Calculated properties

compound & space group & case & method & result \\
\hline
NbSSe & - & atomically thin sheet & DFT (LDA) & density of electronic states g(E) within roughly 0.2 eV on either side of the Fermi level 0.782 states/eV per atom \\
HfZrGe2O8 & Pmmm & - & DFT-PBE & unit-cell parameter a 3.092 Å; unit cell dimension b 6.668 Å; unit-cell parameter c 6.716 Å; crystallographic density D$_{x}$ 6.512 g/cm3; average nearest-neighbor distance 1.989 Å \\
Mg2CdZnO4 & R3m & - & WC & enthalpy of formation -2.09 eV per atom \\
Ba3MgP2O & P4/mmm & - & SevenNet-l3i5 (machine-learned potential) & bulk modulus 34 GPa \\